Simulation summary

| Compound | Space group | Functional | Remark | Mixing enthalpy with respect to I4̄3m Na₃VTe₄ and I4̄3m Na₃TaTe₄ [meV/atom] |
|---|---|---|---|---|
| Na9Ta2VTe12 | P3m1 | B1WC | doubtful: it includes the strain energy of another functional's geometry | 0.898 |
| trigonal V₂TaNa₉Te₁₂ | P3m1, No. 156 | PET-MAD-S 1.6 (machine-learned potential) | doubtful: the cell and its end members may not have kept one structure | 0.424 |